When an O atom (in a molecule with no bond to the surface; bonded to C; accepting 2 H bonds from O) of intact adsorbed CF3COOH on hydroxylated α-cristobalite SiO$_{2}$(101) (single silanols, 4.9 OH/nm²) (at a coverage of 0.61/nm²) is calculated with r2SCAN ΔSCF on r2SCAN+rVV10 geometries (remark: not checked against measurements), the O 1s binding energy shift relative to O bonded to C in gas-phase CF$_{3}$COOH is -0.56 eV, the O 1s initial-state shift vs. C-bound O in CF$_{3}$COOH(g) is 0.48 eV and the O 1s core-level shift minus its initial-state part, relative to O bonded to C in gas-phase CF$_{3}$COOH is -1.04 eV.